HSE06+BSE run on La2LuScO6 in P21/c finished: n_BSE(589 nm) = 2.121
GGA-PBEsol run on infinite-layer NiLaO2, under biaxial strain of -1.6% in the (001) plane finished: frequency of the lowest Γ-point optical mode (negative values denote imaginary frequencies) = 103.3 cm⁻¹
MS-B86bl run on AlInP2 in C2/m finished: near-Fermi-level density of states (DOS, window half-width ≈ 0.4 eV) = 0.406 states/eV per atom
HSE run on GaInP2 in P3m1, P = 1 GPa finished: calculated minimum vertical band gap = 1.522 eV; vs measured: Ga0.5In0.5P (alloy, F-43m) at ambient pressure: band gap 1.9 eV (298 K, direct, random alloy (disordered Ga/In))
SevenNet-0 (machine-learned potential) run on Hf2BiNaO6 in R3 finished: heat of formation = -2.74 eV/atom
evGW@r2SCAN run on In3GaP2Sb2 in C2, +3% biaxial strain in the (100) plane finished: calculated minimum vertical band gap = 0.572 eV
PET-OMat-S (machine-learned potential) run on Zn2InMo in P4/mmm (remark: doubtful: the cell is unstable against strain in DFT) finished: elastic stiffness coefficient c11 = 154.4 GPa, elastic stiffness coefficient c12 = 68.45 GPa, elastic stiffness coefficient c13 = 39.15 GPa, elastic stiffness coefficient c33 = 95.25 GPa, elastic stiffness coefficient c44 = -49.42 GPa
MACE-MPA-0 (machine-learned potential) run on Zn2PCl2 in C2/m finished: frequency of the lowest Γ-point optical mode (negative values denote imaginary frequencies) = -78.32 cm⁻¹